{"formula": "Si self-diffusion along the Σ19 (331)[1-10] symmetric tilt grain boundary in diamond-cubic Si", "case": "q = 0", "xc": "PBEsol", "remark": "not checked against measurements; not relaxed in its magnetic state", "silicon vacancy formation energy [eV]": 2.59}
{"formula": "glassy SiO_x at x = 1.5 (Si44O66 structural model)", "case": "reaction Si-O + HCl → Si-Cl + H-O of one molecule with one Si-O bond, representative scissile bond of 1.63 Å, attacked Si center 4-fold coordinated by O, departing O 2-fold by Si with a bond angle of 156°", "xc": "PBE0-D3(BJ) on r²SCAN+rVV10 geometries", "remark": "barely checked against measurements; the glass is a bond-switching model; probably about 0.2 eV too low, to judge by coupled cluster on molecules", "TS energy (relative to the isolated molecule and bare glass) [eV]": 1.49, "activation energy relative to the molecule's lowest-energy state next to the bond [eV]": 1.61}
{"formula": "the reaction SiH3CH3* → SiH2CH3* + H* on Si-terminated C54-TiSi2(111) precovered with 5.9 I per nm²", "case": "1.36 nm² cell", "xc": "RPBE//rev-vdW-DF2", "remark": "the surface itself rearranges; the layer has a lower arrangement that the search missed; the layer rearranges into a higher form than its reference, and a lower one may exist", "reverse activation barrier from the separately adsorbed products [eV]": 0.41}
{"formula": "neutral Si–N hydrolysis of Si(OH)3-NHSiH3 (Si3N4 cluster model) in water", "case": "model with 4 extra explicit waters, reacting associatively in pure water", "xc": "LC-ωPBE-D3(BJ)/SMD//B3LYP-D4", "remark": "this method missed its lab check; ωB97M-V's Si-N barriers are far below those from measured etch rates", "free energy of activation ΔG_act (25 °C, max. rise from reactants or any prior minimum) [kJ/mol]": 84.2, "log10 of the per-bond transition state theory rate in s⁻¹ at 25 °C in pure H2O": -2.0}
{"formula": "glassy La2Si2O7", "case": "reaction La-O + HBr → La-Br + H-O of one molecule with one La-O bond, lowest-lying among such bonds considered", "xc": "r²SCAN+rVV10", "remark": "this method missed its lab check on reaction energies; a learned potential made the glass; the search is unsure in glasses with a metal; the attacked bond doesn't fully break", "Δ_rE relative to the infinitely separated molecule and glass, negative if exoergic [eV]": -1.97}
{"formula": "single Fe adatom on the Ta(110) surface", "xc": "r²SCAN+rVV10", "remark": "functionals disagree on its spin", "closest Ta separation at the energetically most favourable adsorption site [Å]": 2.47, "adatom height at the lowest-energy site, relative to the outermost atom of the clean surface [Å]": 1.75, "Bader partial charge at the energetically preferred site [e]": -0.40, "abs(m_s) of the adatom from Hirshfeld partitioning, lowest-energy adsorption site [μ_B]": 2.66}
{"formula": "HfO2 with the monoclinic P21/c structure, C incorporated on 3.12% of anion sites, O-site vacancies (3.12%) providing charge compensation", "case": "supercell of Hf32C2O60, σ_ij = 0 for all components", "xc": "LDA", "remark": "not checked against measurements", "shortest pseudocubic lattice parameter [Å]": 5.077, "b_pc (a_pc ≤ b_pc ≤ c_pc) [Å]": 5.134, "largest pseudocubic lattice parameter [Å]": 5.252}
{"formula": "hydrogen-terminated germanium (110) with one Ge-H bond per top-layer atom", "case": "etch step (*Ge)(*GeH)GeF2 + HF(g) + H2O(g) → (*GeH)GeF3 + *GeH + H2O(g) (HF breaking the Ge-Ge back bond, with H2O as the proton's relay; once the site has reacted with 1 HF), simulation box with 1.36 nm² in-plane area", "xc": "HSE06-D3(BJ)//r²SCAN+rVV10 with a ωB97M-V cluster correction", "remark": "not checked against measurements; other bonds change too", "relative energy of the separated products (separated reactants = 0) [eV]": 0.78, "energy of reaction from infinitely separated reactants to surface-bound products prior to desorption [eV]": 0.44}
{"formula": "freestanding (010)-oriented HfO2 thin film 6 cation layers thick, cut from the ferroelectric orthorhombic Pca2_1 phase", "case": "polar c axis, 2 O adsorbed as peroxide per 26 Å² cell on each surface", "xc": "one-shot HSE06 on r²SCAN+rVV10 orbitals and geometries", "remark": "not checked against measurements; the bare film is only metastable", "adsorption energy per O atom as peroxide, relative to the bare film and O2 (negative if favorable) [eV]": 0.290, "Δ(E_vac − E_VBM) relative to the bare film (bulk VBM, mean of the two faces) [eV]": 1.05}
{"formula": "a free-standing (100) film of 6 cation layers cut from polar orthorhombic (Pca21) Hf0.5Zr0.5O2", "case": "polar axis c, Hf and Zr in alternate planes, 1×2 cell, bare, doped with 2 Lu for Hf and 1 O vacancy per 51 Å² cell, dopants in the outermost cation layer at the face with the lower vacuum level before doping", "xc": "one-shot HSE06 on r²SCAN+rVV10 orbitals and geometries", "remark": "the same calculation in r2SCAN+rVV10 missed its lab check; the doped film is only metastable; includes a rearrangement of a face with the dopants in the middle", "Lu segregation energy relative to the film center, negative when favorable [eV per Lu]": -0.274}
{"formula": "fluorinated rutile GeO2(110), with 5.6 terminal F and 5.6 bridging F per nm²", "case": "recoil ejection of GeF from the surface, GeF (bridging ligands included) kicked normal to and out of the surface, 4 Ge-O, 1 Ge-F and 1 F-Ge bonds to the surface, Ge lying 1.96 Å below the top atom, 1.07 nm² lateral cell, 0 K", "xc": "PBEsol on r²SCAN geometries", "remark": "not checked against measurements", "single-point removal energy of neutral GeF with no geometry optimization [eV]": 12.77}
{"formula": "AlN(10-10) passivated with one OH group on every outermost Al and one H atom on every outermost N", "case": "those unreacted N-H bonds that were held in place (6 per cell) around the step O-H* + SiMe3(NMe2) → O-SiMe3* + HNMe2, computational cell 0.9 nm² in area", "xc": "finite-field PBEsol", "remark": "not checked against measurements; each bond is taken as a local mode", "combined infrared band strength of their stretches prior to the step, for polarisation normal to the surface [km/mol]": 123}
{"formula": "oxygen-deficient ferroelectric o-phase Hf0.5Zr0.5O2 (Pca2_1), uncompensated, O-site vacancy fraction 3.12%", "case": "(001) thin film under -2% epitaxial strain, equal biaxial, one Hf16Zr16O62 SQS supercell, single-domain, Cartesian 1 along the longest lattice vector of the polar cell, 3 along +P with fluorite as the zero of polarization", "xc": "r²SCAN+rVV10", "remark": "not checked against measurements", "elastic stiffness coefficient c11 (Voigt notation) [GPa]": 447, "elastic stiffness coefficient c22 (Voigt notation) [GPa]": 393, "elastic stiffness coefficient c33 (Voigt notation) [GPa]": 388, "elastic stiffness coefficient c23 (Voigt notation) [GPa]": 142, "elastic stiffness coefficient c13 (Voigt notation) [GPa]": 139, "elastic stiffness coefficient c12 (Voigt notation) [GPa]": 201}
{"formula": "amorphous In-Ga-O with In:Ga = 1:1", "case": "In atom (bonded to 4 O; 1.82 Å from the defect) at an O vacancy with one H 3.2 Å away (charge -1; as H on metal; the missing O was bonded to 3 In and 1 Ga; the metals nearest to the vacant site are Ga at 1.7 Å, In at 1.8 Å, In at 2.5 Å, Ga at 3.6 Å and Ga at 3.7 Å)", "xc": "r2SCAN", "remark": "not checked against measurements; a learned potential made the glass; metals trap two of the electrons, and in HSE06 such forms are almost never as stable as charge +1; without the cell's charged background, about 0.2 eV higher per unit of positive charge; with the core hole its sign may differ", "initial-state In 1s core-level shift (CLS) from the mean In binding energy in the defect-free film [eV]": -0.23, "initial-state In 1s core-level shift (CLS) from the same atom's binding energy in the pristine structure [eV]": -0.45}
{"formula": "a-HfO2/a-Al2O3 stack", "case": "Hf atom (bonded to 6 O at 2.07 to 2.37 Å; 2.5 Å from the defect's centre; 3.5 Å into the amorphous HfO2 from the interface) at an O vacancy (charge -2; spin moment 2 μB; 5.1 Å into the amorphous HfO2 from the interface) in a stack", "xc": "HSE06", "remark": "one small model of the interface; includes a wider rearrangement of the stack", "ground-state IAO charge of Hf [e]": 1.12}
{"formula": "protonolysis reaction SiH3F(g) + H2(g) → SiH4(g) + HF(g)", "xc": "ωB97X-D3(BJ)", "newly formed Si–H bond distance in product 1 [Å]": 1.48, "Mayer's bond order for the new silicon-hydrogen bond in the first-listed product": 0.96, "Si Hirshfeld charge (first product) [e]": 0.29, "newly formed H–F bond distance in product 2 [Å]": 0.93, "Mayer's bond order for the new hydrogen-fluorine bond in the second-listed product": 0.97}
{"formula": "barium metastannate", "sg": "#221", "case": "cleavage on the (110) plane, cubic perovskite, stepped fracture surface, in-plane cell 5.84 Å × 8.27 Å", "xc": "PBEsol on rescaled r²SCAN geometries", "remark": "not checked against measurements; may depend on the slab's thickness", "Griffith work of fracture after relaxation (both fracture surfaces together, lowest-energy structure identified by r2SCAN) [J/m^2]": 2.55}
{"formula": "amorphous In-Zn oxide (In:Zn = 1:3)", "case": "O atom (bonded to 3 In and 2 Zn; to 3 In and 1 Zn without the defect; 3.08 Å from the defect) at interstitial H (charge -1; as a hydroxyl; nearest metals In at 2.6 Å, Zn at 2.7 Å, In at 2.7 Å, Zn at 2.9 Å and Zn at 2.9 Å)", "xc": "LAK on r²SCAN geometries", "remark": "such values missed their lab check; a learned potential made the glass; it may ionize in a larger cell; metals trap two of the electrons, and in HSE06 such forms are almost never as stable as charge +1; includes a lasting rearrangement of the glass; the sign means little, as η is near 1", "NQCC C_Q for ¹⁷O [MHz]": -1.28}
{"formula": "m-zirconium oxide", "case": "Nb-for-Zr substitution adjacent to a Ge-for-Zr substitution, charge 0, spin 1/2, about C1 symmetry, nucleus: Zr with 7 O at 2.05 to 2.28 Å, 3.65 Å from the atom with the most spin", "xc": "PBEsol on HSE06 geometries", "remark": "hardly checked against measurements for such a metal; this charge is never the stable one; the isotropic part is numerically unsure by about 3 MHz; the isotropic part lacks core polarization", "isotropic component of the ⁹¹Zr hyperfine tensor [MHz]": -6.03}
{"formula": "amorphous 3:2:1 indium-gallium-zinc oxide", "case": "In atom (bonded to 5 O; to 6 O without the defect; 3.51 Å from the defect) at an O vacancy (charge +2; the missing O was bonded to 2 In and 1 Ga; nearest metals Ga at 2.3 Å, In at 2.5 Å, In at 2.6 Å, Zn at 2.9 Å and In at 3.1 Å)", "xc": "r2SCAN", "remark": "such values missed their lab check, which had only other elements; a learned potential made the glass; the sign means little, as η is near 1", "¹¹⁵In NQCC (C_Q) [MHz]": 211, "electric-field-gradient (EFG) asymmetry η": 0.93}
{"formula": "CH3-precovered (5.4 nm⁻²), Si-terminated CoSi2(111) with adsorbed SiH2CH3", "case": "slab area 1.12 × 10⁻¹⁴ cm² per cell", "xc": "r²SCAN+rVV10//rev-vdW-DF2", "remark": "the same calculation in rev-vdW-DF2 missed its lab check on clean surfaces; the surface itself rearranges", "E_form (ref. CH4(g), SiH4(g), H2(g)) [eV]": -0.56, "change in adsorption energy relative to the clean surface (positive = weaker binding) [eV]": 0.18}
{"formula": "amorphous In-Zn oxide (In:Zn = 2:1)", "case": "O atom (neighbours In at 2.16 Å (which has 5 O), In at 2.16 Å (6 O), In at 2.22 Å (5 O), In at 2.41 Å (6 O); 2.7 Å from the defect) at interstitial H (charge -1; as H on metal; nearest metals In at 1.9 Å, In at 1.9 Å, In at 2.5 Å, In at 3.1 Å and In at 3.4 Å)", "xc": "r²SCAN ΔSCF", "remark": "not checked against measurements; a learned potential made the glass; the structure isn't a minimum in HSE06; usually not the lowest form at this charge; includes a lasting rearrangement of the glass; without the cell's charged background, about 0.2 eV higher per unit of positive charge", "E_B(O 1s) − ⟨E_B(O 1s, defect-free film)⟩ [eV]": -0.49}
{"formula": "reaction Ru(cymene)(chd)* + O* → Ru(chd)* + cyclo[C(CH(CH3)2)CHCHC(CH3)(O)CHCH]* on Ru(10-15) precovered with 5.9 O per nm²", "case": "1.69 nm² cell, chd: 1,3-cyclohexadiene, cymene: p-cymene", "xc": "RPBE//rev-vdW-DF2", "remark": "the layer rearranges into a higher form than its reference, and a lower one may exist; an adsorbate's ring lies on the surface, and has nearly left its metal; an adsorbed state may be short-lived; it may split as it lands; the search may have missed a lower arrangement of the layer; an earlier saddle may be higher", "energy barrier measured from the isolated adsorbed reactants [eV]": 1.93}
{"formula": "initially bare GaAs(110), after adsorbing 13.3 F per nm²", "case": "removal of one surface atom as AsF3(g), 1.35 nm² cell", "xc": "r²SCAN+rVV10", "remark": "not checked against measurements; a rebuilt layer, which a real surface needn't reach; an upper bound", "lowest-energy removal cost among the sites examined, any ligands taken off the surface [eV]": 4.04}